{"compound": "PtBaGe3", "space_group": "I4mm, #107", "system": "Cu on the Pt site (Cu(Pt)), substituted fraction x = 1/5", "method": "r2SCAN", "lattice constant a [Å]": 4.594, "c lattice constant [Å]": 10.23, "mean distance between the dopant and its 5 nearest neighbours [Å]": 2.543, "relative change in volume per atom [%]": -0.368}
{"compound": "rock-salt GaTe", "system": "In on the Ga site (In(Ga)), substituted fraction x = 1/27", "method": "r2SCAN", "lattice constant a [Å]": 5.883, "mean distance between the dopant and its 6 nearest neighbours [Å]": 2.999, "relative change in volume per atom [%]": 0.747}
{"compound": "In4N3As", "space_group": "Cm, #8", "system": "Si on the In site (Si(In)) (next to 4 N), substituted fraction x = 1/16", "method": "r2SCAN", "lattice constant a [Å]": 13.62, "lattice parameter b [Å]": 3.702, "c lattice constant [Å]": 6.439, "mean distance between the dopant and its 4 nearest neighbours [Å]": 1.845, "relative change in volume per atom [%]": -2.590}
{"compound": "InPd6Fe", "space_group": "P4/mmm, #123", "system": "Tl on the In site (Tl(In)), substituted fraction x = 1/4", "method": "PBEsol", "lattice constant a [Å]": 3.912, "c lattice constant [Å]": 7.773, "mean distance between the dopant and its 12 nearest neighbours [Å]": 2.824, "relative change in volume per atom [%]": 0.431}
{"compound": "KCl2", "space_group": "C2/m, #12", "method": "HSE06", "lattice constant a [Å]": 20.58, "lattice parameter b [Å]": 4.401, "c lattice constant [Å]": 4.478, "density ρ [g/cc]": 1.806, "average nearest-neighbor distance [Å]": 2.697, "β (conventional cell) [°]": 94.26}
{"compound": "CoRhZr4", "space_group": "I422, #97", "method": "r2SCAN", "lattice constant a [Å]": 6.406, "c lattice constant [Å]": 5.606}
{"compound": "ordered Ga0.6Al0.4P0.8Sb0.2", "space_group": "Cm, #8", "method": "HSE06", "lattice constant a [Å]": 13.13, "lattice parameter b [Å]": 3.961, "c lattice constant [Å]": 9.697, "density ρ [g/cc]": 3.851, "average nearest-neighbor distance [Å]": 2.392, "β (conventional cell) [°]": 119.5}
{"compound": "Al5ZnS8", "space_group": "F-43m, #216", "system": "Se on the S site (Se(S)) (next to 3 Al and 1 Zn), substituted fraction x = 1/32", "method": "r2SCAN", "lattice constant a [Å]": 10.04, "mean distance between the dopant and its 4 nearest neighbours [Å]": 2.472, "relative change in volume per atom [%]": 0.550}
{"compound": "Cu4AgTb", "space_group": "F-43m, #216", "system": "Zn on the Ag site (Zn(Ag)), substituted fraction x = 1/4", "method": "PBEsol", "lattice constant a [Å]": 7.016, "mean distance between the dopant and its 16 nearest neighbours [Å]": 2.931, "relative change in volume per atom [%]": -0.402}
{"compound": "SnFe2Sr3O9", "space_group": "P-3m1, #164", "method": "r2SCAN", "lattice constant a [Å]": 5.530, "c lattice constant [Å]": 6.779, "density ρ [g/cc]": 5.895, "average nearest-neighbor distance [Å]": 2.085, "average distance between Sr and its 12 nearest neighbours [Å]": 2.766}
{"compound": "AlCoMn2", "space_group": "F-43m, #216", "system": "W on the Co site (W(Co)), 25% W doping", "method": "r2SCAN", "remark": "doubtful", "lattice constant a [Å]": 5.965, "mean distance between the dopant and its 8 nearest neighbours [Å]": 2.647, "relative change in volume per atom [%]": 2.996}
{"compound": "Sc2Te3", "space_group": "P-1, #2", "system": "Y on the Sc site (Y(Sc)) (site 2 of 5), substituted fraction x = 1/16", "method": "r2SCAN", "lattice constant a [Å]": 7.211, "lattice parameter b [Å]": 7.219, "c lattice constant [Å]": 13.85, "mean distance between the dopant and its 6 nearest neighbours [Å]": 3.039, "relative change in volume per atom [%]": 1.105}
{"compound": "Cr3Si-type NiV3", "system": "Zr on the vanadium site (Zr(V)), substituted fraction x = 1/24", "method": "r2SCAN", "lattice constant a [Å]": 4.669, "mean distance between the dopant and its 14 nearest neighbours [Å]": 2.783, "relative change in volume per atom [%]": 2.179}
{"compound": "Sb2AsS2", "space_group": "C2/m, #12", "system": "W on the As site (W(As)), substituted fraction x = 1/6", "method": "r2SCAN+D3(BJ)", "lattice constant a [Å]": 10.67, "lattice parameter b [Å]": 3.922, "c lattice constant [Å]": 12.38, "mean distance between the dopant and its 3 nearest neighbours [Å]": 2.559, "relative change in volume per atom [%]": -2.586}
{"compound": "In2GeS", "space_group": "I-42d, #122", "method": "HSE06", "lattice constant a [Å]": 6.014, "c lattice constant [Å]": 12.33, "density ρ [g/cc]": 4.981, "average nearest-neighbor distance [Å]": 2.613, "shortest interatomic contact [Å]": 2.600}
{"compound": "UCs2O4", "space_group": "Cmmm, #65", "method": "PBEsol", "lattice constant a [Å]": 9.050, "lattice parameter b [Å]": 11.34, "c lattice constant [Å]": 3.562}